[WC] tetragonal RuIn₃ (P4₂/mnm, No. 136), (110) in-plane biaxial strain of +2%: calculated smallest valence-to-conduction band gap at the same k-point = 0.381 eV
[SCAN+rVV10] tetragonal Nb₃W₄Mo (P4/mmm, No. 123): DOS within ~0.4 eV of EF = 0.511 states/eV per atom
[DFT (PBEsol)] orthorhombic Hf₃Pb₃C₄Ge₂ (Pmm2, No. 25): DOS within ~0.4 eV of EF = 0.434 states/eV per atom
[MACE-MPA-0 (machine-learned potential)] triclinic MgGe₂O₅ (P1̄, No. 2): arithmetic mean of the Voigt and Reuss shear moduli = 78.82 GPa, modulus of elasticity (Hill average) = 198.6 GPa, Poisson's ratio νH in the Hill approximation = 0.260, isotropic aggregate VP = 7.035 km/s, transverse acoustic velocity vT in polycrystalline form = 4.006 km/s, Debye characteristic temperature from elastic data = 604.5 K
[r2SCAN+D3(BJ)] monoclinic WSSe (Pm, No. 6), uniaxially strained by +0.75% along [001]: volume per atom = 19 A^3/atom
[HSE06 hybrid DFT] rhombohedral PbHg₃S₃Te (R3m, No. 160), cell parameters taken from PbCd₃S₃Te: calculated smallest valence-to-conduction band gap at the same k-point = 0.610 eV
[DFT-LDA] NiAs-type ZrTe: DOS within ~0.2 eV of EF = 0.422 states/eV per atom
[DFT (PBEsol)] orthorhombic NdNiAl₂ (Cmcm, No. 63): a-axis length = 4.072 Å, b-axis lattice constant = 10.36 Å, length of lattice vector c = 6.911 Å, density = 5.851 g/cc, mean distance to the closest neighbouring atom = 2.515 Å, shortest Al–neighbor distance in the first coordination shell = 2.432 Å
[PBEsol+DMFT] tetragonal MnCu₂Zn (P4/mmm, No. 123), (001) in-plane biaxial strain of -0.5%: largest long-lived d-shell local moment in the paramagnetic state = 3.238 μ_B, largest unscreened (instantaneous) d-shell local moment = 3.443 μ_B
[r2SCAN meta-GGA] Sr4SSe3 (Cmmm): hole conductivity effective mass (directional harmonic mean) = 0.489 m0, arithmetic mean of the Voigt and Reuss shear moduli = 31.12 GPa, modulus of elasticity (Hill average) = 76.34 GPa, Poisson's ratio νH in the Hill approximation = 0.227, isotropic aggregate VP = 4.540 km/s
[EV93] hexagonal Ni₃AuSn₂ (P6/mmm, No. 191) (remark: doubtful): DOS within ~0.2 eV of EF = 0.613 states/eV per atom
[r2SCAN meta-GGA] tetragonal Cu₂HgSiS₄ (I4̄2m, No. 121): a-axis length = 5.469 Å, length of lattice vector c = 10.27 Å, density = 5.231 g/cc, mean distance to the closest neighbouring atom = 2.239 Å; vs observed: Cu2HgSiS4 (orthorhombic, Pmn21): density 5.2271 g/cm³ (X-ray density)
[rMS-RPBEl] orthorhombic YPd₂Zn (Pmma, No. 51): volume per atom = 19 A^3/atom
[r2SCAN+SOC] trigonal Ni₂PtAl₃ (P3m1, No. 156), (101̄0) in-plane biaxial strain of -0.5%: DOS within ~0.2 eV of EF = 0.458 states/eV per atom
[DFT (PBEsol)] orthorhombic Fe₂CoPd (Cmmm, No. 65), (001) in-plane biaxial strain of +1.5%: volume per atom = 12 A^3/atom
[MACE-MPA-0+D3(BJ) (machine-learned potential)] CuAgAl2S3Te (Cm): volume per atom = 21 A^3/atom